formula  system  functional  remark  ¹⁷O QCC (C_Q) [MHz]
amorphous InGaZnO4  O atom (bonded to 2 Ga and 1 Zn; to 1 In, 2 Ga and 1 Zn without the defect; 2.47 Å from the defect) at an O vacancy (charge +2; the missing O was bonded to 2 Ga and 1 Zn; nearest metals Ga at 2.3 Å, Zn at 2.4 Å, Ga at 2.4 Å, Ga at 3.1 Å and In at 3.5 Å)  LAK on r²SCAN geometries  such values missed their lab check; a learned potential made the glass  3.84